| compound | space group | case | functional | remark | result |
|---|---|---|---|---|---|
| monoclinic MgRuGa2 (010) | P21/c, #14 | 3.7 Å thick | r2SCAN | - | mean distance to the nearest neighbour 2.498 Å; distance between the film's outermost nuclei 3.057 Å; shortest distance between two atoms 2.396 Å |
| orthorhombic Ag2In (001) | Cmcm, #63 | 9.6 Å thick | r2SCAN | - | mean distance to the nearest neighbour 2.927 Å; distance between the film's outermost nuclei 7.651 Å; shortest distance between two atoms 2.910 Å |
| hexagonal LiBaP (11-20) | P63/mmc, #194 | 9.0 Å thick | HSE06 | - | mean distance to the nearest neighbour 2.692 Å; distance between the film's outermost nuclei 6.803 Å; shortest distance between two atoms 2.345 Å |
| AgAl6 | R-3m | (11-20) surface, 4.3 Å film | r2SCAN | - | mean distance to the nearest neighbour 2.772 Å; distance between the film's outermost nuclei 2.924 Å; shortest distance between two atoms 2.760 Å |
| Ta2Co3Sn | - | slab cut parallel to the (10-10) plane, thickness t ≈ 13 Å (ordered-cell indices), Ni substitution at the outermost Co sites | PBEsol | - | mean distance to the nearest neighbour 2.441 Å; height between the outermost atoms 11.69 Å; distance from a replaced site to the nearest atom of the rest of the film 2.433 Å |
| tetragonal CaTaIr (100) | P4/nmm, #129 | 11.1 Å thick | r2SCAN | - | mean distance to the nearest neighbour 2.735 Å; distance between the film's outermost nuclei 8.906 Å; shortest distance between two atoms 2.425 Å |
| Hf3S2Se3Te | Cm | sheet, 1 layer | HSE06+D3 | - | mean distance to the nearest neighbour 2.611 Å; height between the outermost atoms 3.496 Å; lattice constant a 3.740 Å; lattice constant b 19.38 Å |
| tetragonal Ti4N5 (100) | I4/m, #87 | 13.2 Å thick | r2SCAN | - | mean distance to the nearest neighbour 1.949 Å; distance between the film's outermost nuclei 12.71 Å; shortest distance between two atoms 1.820 Å |
| BaMo3Te3 | - | (0001) film, about 11 Å thick, with Tl for the outermost Ba | PBEsol | - | mean distance to the nearest neighbour 2.787 Å; height between the outermost atoms 9.346 Å; distance from a replaced site to the nearest atom of the rest of the film 3.465 Å |
| ZrTa3Ga2 | Fmm2 | (110) surface, 6.7 Å film | r2SCAN | - | mean distance to the nearest neighbour 2.686 Å; distance between the film's outermost nuclei 5.016 Å; shortest distance between two atoms 2.606 Å |
| rhombohedral AlBAs2 (11-20) | R3m, #160 | 9.2 Å thick | r2SCAN | - | mean distance to the nearest neighbour 2.189 Å; distance between the film's outermost nuclei 8.572 Å; shortest distance between two atoms 2.015 Å |
| trigonal TaNbW4 (10-10) | P-3m1, #164 | 11.7 Å thick | r2SCAN | - | mean distance to the nearest neighbour 2.650 Å; distance between the film's outermost nuclei 10.08 Å; shortest distance between two atoms 2.530 Å |
| Ruddlesden–Popper K2NiF4 (001) | - | 6.5 Å thick | HSE06 | not the ground state | mean distance to the nearest neighbour 2.226 Å; distance between the film's outermost nuclei 3.997 Å; shortest distance between two atoms 1.999 Å |
| Ru4NiAl5 | P4/mmm | (110) surface, 8.4 Å film | r2SCAN | - | mean distance to the nearest neighbour 2.529 Å; distance between the film's outermost nuclei 6.337 Å; shortest distance between two atoms 2.412 Å |
| PdSe | - | slab cut parallel to the (11-20) plane, ~11 Å thick, outermost Se replaced by Te | PBEsol | - | mean distance to the nearest neighbour 2.518 Å; height between the outermost atoms 9.461 Å; distance from a replaced site to the nearest atom of the rest of the film 2.644 Å |
| hexagonal Mn5Ir (10-10) | P-62m, #189 | 7.6 Å thick | PBEsol | - | mean distance to the nearest neighbour 2.325 Å; distance between the film's outermost nuclei 6.013 Å; shortest distance between two atoms 2.213 Å |
| Ba4Bi2O | I4mm | (100) surface, 7.8 Å film | r2SCAN | - | mean distance to the nearest neighbour 2.976 Å; distance between the film's outermost nuclei 5.932 Å; shortest distance between two atoms 2.571 Å |
| monoclinic Sr5CaO6 (010) | C2/m, #12 | 5.4 Å thick | HSE06 | - | mean distance to the nearest neighbour 2.437 Å; distance between the film's outermost nuclei 3.408 Å; shortest distance between two atoms 2.379 Å |
| Zr2Zn2GaAl | P-6m2 | (11-20) surface, 6.4 Å film | r2SCAN | - | mean distance to the nearest neighbour 2.654 Å; distance between the film's outermost nuclei 4.595 Å; shortest distance between two atoms 2.514 Å |
| monoclinic MnFeS3 (010) | P21/m, #11 | 8.1 Å thick | PBEsol | doubtful | mean distance to the nearest neighbour 2.148 Å; distance between the film's outermost nuclei 6.924 Å; shortest distance between two atoms 2.072 Å |
| cubic ScIrCoGa (110) | F-43m, #216 | 10.7 Å thick | PBEsol | - | mean distance to the nearest neighbour 2.550 Å; distance between the film's outermost nuclei 8.912 Å; shortest distance between two atoms 2.425 Å |
| monoclinic CaPtGe (001) | P21/c, #14 | 13.9 Å thick | r2SCAN | - | mean distance to the nearest neighbour 2.586 Å; distance between the film's outermost nuclei 12.74 Å; shortest distance between two atoms 2.377 Å |
| Co3Pd | - | slab cut parallel to the (0001) plane, ~8 Å thick, outermost Pd replaced by W | PBEsol | - | mean distance to the nearest neighbour 2.445 Å; height between the outermost atoms 6.053 Å; distance from a replaced site to the nearest atom of the rest of the film 2.429 Å |
| orthorhombic Y2HfO5 (001) | Cmcm, #63 | 16.1 Å thick | r2SCAN | - | mean distance to the nearest neighbour 2.094 Å; distance between the film's outermost nuclei 14.26 Å; shortest distance between two atoms 1.958 Å |
| SrSeO3 | P21/m | (100) surface, 16.9 Å film | r2SCAN | - | mean distance to the nearest neighbour 1.880 Å; distance between the film's outermost nuclei 15.67 Å; shortest distance between two atoms 1.693 Å |
| orthorhombic ScZnIn2 (001) | Cmcm, #63 | 9.9 Å thick | r2SCAN | - | mean distance to the nearest neighbour 2.943 Å; distance between the film's outermost nuclei 7.815 Å; shortest distance between two atoms 2.867 Å |
| Hg2SiS4 | I-42m | (100) surface, 8.7 Å film | HSE06 | - | mean distance to the nearest neighbour 2.201 Å; distance between the film's outermost nuclei 8.668 Å; shortest distance between two atoms 2.103 Å |
| tetragonal CoGe2 (101) | I4/mcm, #140 | 5.6 Å thick | r2SCAN | - | mean distance to the nearest neighbour 2.390 Å; distance between the film's outermost nuclei 4.295 Å; shortest distance between two atoms 2.378 Å |
| HfSn2S6 | P-31m | sheet, 1 layer | HSE06+D3 | - | mean distance to the nearest neighbour 2.557 Å; height between the outermost atoms 2.902 Å; lattice constant a 6.323 Å |
| tetragonal Y3Ag2Al (110) | P4/mmm, #123 | 5.0 Å thick | r2SCAN | - | mean distance to the nearest neighbour 2.968 Å; distance between the film's outermost nuclei 2.762 Å; shortest distance between two atoms 2.934 Å |
| Ca2Ag | Pnma | (110) surface, 3.5 Å film | r2SCAN | - | mean distance to the nearest neighbour 3.008 Å; distance between the film's outermost nuclei 3.261 Å; shortest distance between two atoms 2.776 Å |
| hexagonal ScAu5 (10-10) | P-62m, #189 | 8.6 Å thick | r2SCAN | - | mean distance to the nearest neighbour 2.764 Å; distance between the film's outermost nuclei 7.106 Å; shortest distance between two atoms 2.666 Å |